Calculated properties

We ran r²SCAN with a full core hole on an O atom (neighbours Ga at 1.88 Å (which has 4 O), In at 2.12 Å (5 O), In at 2.18 Å (5 O); 2.89 Å from the defect) at an O vacancy (charge +2; the missing O was bonded to 3 In; nearest metals In at 2.3 Å, In at 2.4 Å, In at 3.0 Å, Ga at 3.5 Å and In at 3.6 Å) in reduced-density amorphous InGaZnO4 (ρ = 5.53 g cm⁻³) (spectral broadening 1 eV, measured ZnO peak used as the energy calibration standard) (remark: not checked against measurements; a learned potential made the glass; includes a lasting rearrangement of the glass) and found that its X-ray absorption cross-section σ at O K-edge peak 1 of 2 is 0.93 Mb and its O K-edge absorption cross section at the 2nd of 2 peaks is 0.71 Mb.